{"formula": "CoHf3S6", "sg": "R-3", "xc": "r2SCAN", "magnetic moment per atom [Bohr magnetons per atom]": 0.18}
{"formula": "triclinic C16H34Cu2N8O2PtS4", "sg": "P-1", "xc": "r2SCAN+rVV10", "N 2p PDOS per atom integrated over occupied states": 3.4, "mean energy of the filled nitrogen 2p states measured from the valence band edge [eV]": -4.61, "H 1s PDOS per atom integrated over occupied states": 0.6, "mean energy of the filled hydrogen 1s states measured from the valence band edge [eV]": -5.89, "Cu 3d PDOS per atom integrated over occupied states": 9.3, "mean energy of the filled copper 3d states measured from the valence band edge [eV]": -2.25}